* tetragonal MgSc₂InN (magnesium scandium indium nitride) (No. 123), neutral Sc vacancy, 30-atom cell, from the pure elements: r²SCAN formation energy 3.3 eV
* triclinic In₇P₆Sb (No. 1), neutral interstitial Sb, 28-atom cell, from the pure elements: r²SCAN (remark: doubtful) formation energy 3.5 eV
* cubic HfMn₄Al intermetallic (No. 216), neutral Hf vacancy, 24-atom cell, from the pure elements: PBEsol formation energy 4.7 eV
* trigonal Zr₃SSe₅ (No. 156), neutral O interstitial, 36-atom cell, from the pure elements: LDA (remark: doubtful: it includes the strain energy of another functional's geometry) formation energy -2.3 eV
* Ru2CoPtAl4 (Cmmm), neutral Ru vacancy, 32-atom cell, from the pure elements: HSE06 (remark: doubtful: it includes the strain energy of another functional's geometry) formation energy 2.6 eV
* BaGe6 (P21/m), neutral B interstitial, 28-atom cell, Ba-rich: PET-OMat-S (machine-learned potential) formation energy 1.8 eV
* cubic Y₂ZnAl intermetallic (No. 225), neutral antisite Zn on the Al sublattice, 32-atom cell, from the pure elements: HSE06 (remark: doubtful: it includes the strain energy of another functional's geometry) formation energy 0.3 eV
* tetragonal La₂Ir₄CuGa₃ intermetallic (No. 115), neutral Ir vacancy (site 2 of 3), 30-atom cell, from the pure elements: vdW-DF (remark: doubtful: it includes the strain energy of another functional's geometry) formation energy 0.9 eV
* hexagonal Ta₂W₃C₅ (tantalum tungsten carbide) (No. 187), neutral W vacancy (site 2 of 2), 40-atom cell, from the pure elements: PBEsol formation energy 6.4 eV
* cubic CdPd₃O₄ (cadmium palladium oxide) (No. 223), neutral Pd vacancy, 32-atom cell, from the pure elements: PBEsol formation energy 1.1 eV
* tetragonal ZrTi₃Au₄ intermetallic (No. 99), neutral O interstitial, 32-atom cell, from the pure elements: BEEF-vdW (remark: doubtful: it includes the strain energy of another functional's geometry) formation energy -4.2 eV
* Y3Sc2In3N8 (C2/m), neutral Y vacancy (site 1 of 2), 32-atom cell, from the pure elements: PBEsol (remark: doubtful) formation energy 8.9 eV